DFT results

## Sr3CaZn2 in P4/mmm
r²SCAN results
e-ph resistivity at 300 K (I ∥ ab): 29.78 μΩ-cm
c-axis electron-phonon resistivity at 300 K: 39.13 μΩ-cm
EPC constant λ: 0.288
electron mean free path at 300 K: 6.810 nm

## ZrTa$_2$SiC$_2$ in P6$_3$mc, on the lattice of ZrTa2AlC2
GGA-PBEsol results
e-ph resistivity at 300 K (I ∥ ab): 60.06 μΩ-cm
c-axis electron-phonon resistivity at 300 K: 74.19 μΩ-cm
EPC constant λ: 0.870
electron mean free path at 300 K: 2.609 nm